Computed values

SrIn₃ (0001) surface (#194), 10.0 Å film
functional: GGA-PBEsol
mean nearest-neighbour distance: 3.190 angstrom
geometric slab thickness excluding atomic radii: 7.721 angstrom
separation of the closest pair of atoms: 3.138 angstrom

TiTa₂C₃ (#71)
functional: r²SCAN
a-axis lattice constant: 3.130 angstrom
b-axis lattice constant: 4.427 angstrom
c: 9.391 angstrom
density: 11.38 g/cm3
mean nearest-neighbour distance: 2.200 angstrom
separation of the closest pair of atoms: 2.199 angstrom